Computed values

Calculations on a surface Al atom (bonded to 3 O, and to O of the adsorbate; 0.4 Å above the adsorbate-free surface's top heavy atom) beside reacted hexafluoroacetylacetone (enol) (split into C5HF6O2 (on Al) and H (on O)) on clean α-Al2O3(0001) (coverage 0.73 per nm²) with r2SCAN on r2SCAN+rVV10 geometries (remark: other products may be lower) yield a ground-state Bader charge of Al of 2.49 e and a final-state Bader charge of Al, including the core-hole charge of 2.98 e. Calculations on a surface Al atom (bonded to 6 Ru and 4 Al, and to N of the adsorbate; level with the adsorbate-free surface's top heavy atom) beside intact adsorbed pyrrole on clean (110)-oriented RuAl surface (coverage 1.00 per nm²) with r2SCAN on r2SCAN+rVV10 geometries yield a ground-state Bader charge of Al of 1.98 e and a final-state Bader charge of Al, including the core-hole charge of 0.74 e. Calculations on Sb at the N position in wurtzite AlN (charge 0, atom: Al with 3 N at 1.87 Å and 1 Sb at 2.36 Å, 2.4 Å from the defect) with r²SCAN yield a ground-state Bader charge of Al of 2.32 e and a shift in the QTAIM atomic charge of Al from its value in the defect-free crystal of -0.08 e.